## baddeleyite-type HfO2, Nb–Ba defect pair (Nb_Hf–Ba_Hf), charge -2, spin 1/2, about C1 symmetry, nucleus: O with 3 Hf at 2.02 to 2.38 Å, 1 O at 2.32 Å and 1 Nb at 2.38 Å, 2.38 Å from the atom with the most spin
r2SCAN on HSE06 geometries results
remark: in a test radical the isotropic part was over 25% off the all-electron value
isotropic ¹⁷O hyperfine coupling a: -2.90 MHz
axial ¹⁷O hyperfine coupling b (A∥ = a + 2b): -2.36 MHz